We ran r2SCAN on Cr$_2$PtCu (space group P4/mmm) and found that its atomic volume is 13.7 Å3/atom. We ran r2SCAN+D3(BJ) on AgGaSTe (space group P3m1) and found that its atomic volume is 23.5 Å3/atom.